When C2H4 on the 2×1 Si(100) surface, each dimer half OH- and half H-terminated, with the OH ends all on one side of the row (not dissociated, surface concentration 0.85E14 cm-2) is calculated with r2SCAN+rVV10 (remark: at best metastable, as a reacted form is lower in r2SCAN+rVV10), the shortest nonbonded distance from adsorbate C to surface H is 2.26 Å, the largest change in C-C bond length on adsorption is 0.004 Å and the largest change in C-H bond length on adsorption is 0.001 Å.